DFT results

TASK on r²SCAN+rVV10 geometries run on hexagonal 2H-WS2 (P63/mmc) with S sites 1% occupied by P (3.7×10²⁰ dopants/cm³), layered bulk crystal, periodic neutral dopants, pristine r2SCAN+rVV10 cell, no SOC (remark: not checked against measurements) finished: band velocity at the Fermi surface normalized to the undoped band's (corrected for the dopant array's band folding) = 0.97, spectral weight of the band crossing EF after unfolding = 83 %, P band character at EF = 4.0 %, pre-doping band weight on the replaced atom at EF = 0.3 %
HSE06 on r²SCAN geometries run on amorphous oxide with a metal composition of In:Ga:Zn = 1:1:2, O atom (bonded to 2 In and 1 Ga; to 3 In and 1 Ga without the defect; 3.40 Å from the defect) at an O vacancy (charge 0; the missing O was bonded to 3 In and 1 Zn; nearest metals In at 1.8 Å, Zn at 1.8 Å, In at 2.2 Å, In at 2.9 Å and Zn at 3.7 Å) (remark: such values missed their lab check; a learned potential made the glass) finished: ¹⁷O C_Q = 2.33 MHz
TASK on r²SCAN geometries run on β-Ga2O3 (space group C2/m) doped with 6.3×10²⁰ cm⁻³ Ge substituting for 1.67% of the Ga, neutral dopant in a periodic supercell, site coordinated by 4 O, undoped r2SCAN lattice parameters, Cs site symmetry, without SOC (remark: not checked against measurements; another form is close in energy, and other methods may prefer it) finished: Fermi level relative to the conduction band minimum of the undoped host at the same electron concentration with a jellium background = 0.776 eV
rev-vdW-DF2//r²SCAN+rVV10 run on bare TiN(100) slab, MoCl5 adsorbed on a full inhibitor layer of acetylacetone (enol) (bound by Hacac → C5H7O2* + ½ H2; 3.4 per nm²), less one molecule per cell,, 1.78 nm² supercell (remark: not checked against measurements) finished: ΔE_ads for the molecularly adsorbed state (negative = stable) = -2.55 eV
LAK on r²SCAN geometries run on amorphous oxide with a metal composition of In:Ga:Zn = 1:1:4, O atom (bonded to 2 Ga and 2 Zn; 2.80 Å from the defect) at an O vacancy (charge 0; the missing O was bonded to 2 Ga and 1 Zn; nearest metals Ga at 1.4 Å, Ga at 1.6 Å, Zn at 1.7 Å, Ga at 3.1 Å and Ga at 3.5 Å) (remark: such values missed their lab check; a learned potential made the glass) finished: ¹⁷O C_Q = 3.87 MHz
r²SCAN-D4//ωB97X-D3(BJ) run on gas-phase dissociative ionization e⁻ + SiEt → Si⁺ + C2H5 + 2 e⁻ (remark: not checked against measurements) finished: thermodynamic threshold (T = 0 K) = 10.91 eV
one-shot HSE06 on r²SCAN+rVV10 orbitals and geometries run on a free-standing (100) film of 8 cation layers cut from polar orthorhombic (Pca21) ZrO2, polar axis c, bare (remark: not checked against measurements; the k-mesh can miss a band edge) finished: χ (bulk CBM, two-surface average) = 2.93 eV
r²SCAN+rVV10 on rescaled rev-vdW-DF2 geometries run on Si-terminated C54 TiSi2(111) slab with I substituted at one Si site 4.4 Å below the surface, indices refer to a cell with a < b < c (remark: the same calculation in rev-vdW-DF2 missed its lab check on pure metals; the clean surface is partly reconstructed) finished: energy to replace one silicon atom with iodine, referred to gaseous HI less half a molecule of H2 and to solid silicon = 2.80 eV
optB88-vdW//rev-vdW-DF2 run on decomposition of adsorbed SiBr2Cl to adsorbed SiBr2 and adsorbed Cl on the silicon-terminated (10-11) face of hexagonal MoSi2 (remark: the same calculation in rev-vdW-DF2 missed its lab check; the surface itself rearranges) finished: activation energy from the adsorbed reactant = 0.33 eV
DFT-HSE06 run on α-GaN, nearest-neighbor Si_Ga–v_Ga pair, charge +1, spin 3/2, about C1 symmetry, nucleus: Si with 4 N at 1.71 to 1.81 Å, part of the defect, 5.15 Å from the atom with the most spin (remark: a state with opposed spins is lower; the ground state is unsure) finished: Voronoi spin population of the atom = 0.000 electrons, integrated p spin density inside the atomic PAW sphere = -0.001 electrons, d contribution to the site's PAW-sphere spin magnetisation = 0.001 electrons
r²SCAN+rVV10 run on HBr-covered InP(110) (0.7 HBr/nm², initially bare), 1.47 nm² surface cell (remark: this method missed its lab check on level shifts) finished: HOMO level of the slab's upper half relative to vacuum = -5.71 eV, lowest unoccupied state in the upper half of the slab, referenced to the vacuum level = -4.24 eV
HSE06 on r²SCAN geometries run on amorphous InGaZnO4 with a low mass density of 5.24 g cm⁻³, Ga atom (bonded to 4 O; 3.96 Å from the defect) at an O vacancy holding two H (charge 0; as two H on metals; the missing O was bonded to 2 Ga and 2 Zn; nearest metals Ga at 1.8 Å, Zn at 2.1 Å, Ga at 2.7 Å, Zn at 2.7 Å and Zn at 3.6 Å) (remark: such values missed their lab check; a learned potential made the glass; includes a lasting rearrangement of the glass) finished: ⁷¹Ga quadrupolar coupling constant C_Q = 19.9 MHz
scalar-relativistic Hartree-Fock run on isolated neutral N–I atom pair, lowest-energy state found, zero impact parameter, as a function of c.m. collision energy (remark: not checked against measurements) finished: classical turning point at 1 eV = 1.745 Å, classical turning point at 3 eV = 1.598 Å, classical turning point at 10 eV = 1.396 Å, classical turning point at 30 eV = 1.187 Å, classical turning point at 100 eV = 0.932 Å, classical turning point at 300 eV = 0.680 Å
PBE0-D3(BJ)//ωB97X-D3(BJ) run on gaseous AlCl(OSiH3), name: chloro(siloxo)aluminium (remark: not checked against measurements) finished: vertical ionisation energy (VIE) = 8.66 eV, IP_ad = 7.56 eV, EA (vertical) = 1.53 eV, adiabatic electron affinity = 2.04 eV, anion vertical detachment energy = 2.65 eV
harmonic transition-state theory on r²SCAN+rVV10//rev-vdW-DF2 run on the reaction CH3C(O)CHC(CH2)O* → CH3CCHC(CH2)O* + O* on Co/Si-terminated CoSi(100) precovered with 15.4 Si per nm², 1.17 nm² cell (remark: the same calculation in rev-vdW-DF2 missed its lab check on clean surfaces' barriers; the surface itself rearranges; the layer rearranges into a higher form than its reference, and a lower one may exist; the slab's lower magnetic state isn't used) finished: log10 of the reverse rate constant in s⁻¹ at 300 °C, per site at unit coverages = -0.5
r²SCAN on r²SCAN+rVV10 geometries run on a free-standing (110) film of 4 cation layers cut from rutile (P42/mnm) TiO2, 2×1 cell, with 2 × (O replaced by 2 F) on each face per 38 Å² cell (remark: not checked against measurements; these methods wrongly put other TiO2 phases below rutile) finished: energy relative to the bulk rutile (P42/mnm) phase and free HF and H2O at 0 K = -159.4 meV per cation
DFT-r2SCAN run on rhombohedral Pb2ZrTiO6 in R3m, Cl_O, at the 9b lattice site, whose 1 titanium and 1 zirconium neighbours lie at a mean distance of 2.05 Å finished: nearest-neighbour Cl–Ti distance, charge state +1 = 2.35 Å, off-centre displacement of the Cl atom at charge +1 = 0.26 Å
LAK ΔSCF on r²SCAN geometries run on amorphous In-Zn oxide (In:Zn = 1:5), O atom (of a hydroxyl; neighbours Zn at 2.01 Å (which has 4 O), Zn at 2.03 Å (4 O), Zn at 2.10 Å (4 O); H at 0.977 Å; 0.98 Å from the defect) at interstitial H (charge -1; as a hydroxyl; nearest metals In at 2.3 Å, Zn at 2.4 Å, Zn at 2.5 Å, Zn at 2.5 Å and Zn at 2.6 Å) (remark: a learned potential made the glass; metals trap two of the electrons, and in HSE06 such forms are almost never as stable as charge +1; without the cell's charged background, about 0.2 eV higher per unit of positive charge) finished: O 1s chemical shift in binding energy, referenced to the average of all O sites in the defect-free film = 1.55 eV
DFT-r2SCAN run on Hf-doped wurtzite Al0.75Sc0.25N with Hf on 6.25% of cation sites and charge-compensating vacancies on 2.08% of cation sites, (0001) layer biaxially strained by +2%, one Al32Sc12Hf3N48 quasirandom cell, no configurational averaging (remark: the same calculation in r2SCAN+rVV10 missed its lab check) finished: ε∞,⊥ = 5.00, extraordinary component of the high-frequency dielectric tensor, E ∥ c = 5.34
B2GP-PLYP-D3(BJ)//ωB97X-D3(BJ) run on the gas-phase dissociation RuH(CO)3 → Ru(CO)3 + H (remark: not checked against measurements) finished: ΔE_diss(0 K) = 2.32 eV
PBEsol at r²SCAN's lattice run on α-quartz SiO2 in P3221, nearest-neighbor C_Si–Li_i pair, charge 0, C1 symmetry, local vibrational mode: the highest of 3, mainly a stretch of O-C (remark: its lab check passed, but had no case like this) finished: harmonic vibrational wavenumber = 1336 cm⁻¹
PBE0-D3(BJ)/SMD//B3LYP-D4 with 12 explicit outer waters run on the aqueous equilibrium [Cd(H2O)7]²⁺ + C6H4O2²⁻ ⇌ [Cd(C6H4O2)(H2O)3] + 4 H2O, ligand, in any protonation state: catecholate (remark: the same calculation in ωB97M-V/SMD missed its lab check; the method's mean absolute error on like measurements is 2.2 log units) finished: log₁₀ K_bind (25 °C) = 14.5
CCSD(T)//ωB97X-D3(BJ) run on gas-phase FeH⁺ production via e⁻ + FeH(CO) → FeH⁺ + CO + 2e⁻ (remark: not checked against measurements; a large triples correction) finished: thermodynamic threshold (T = 0 K) = 8.93 eV
ωB97M-V/SMD//B3LYP-D4 with no outer waters run on aqueous [FeCl3(OH)]⁻, tetrahedral, sextet finished: IAO charge on Fe = 1.63 e, average IAO charge per Cl ligand = -0.67 e, OH ligand charge (IAO) = -0.61 e, max q_IAO(H) = 0.403 e, spin density condensed to the iron atom = 4.12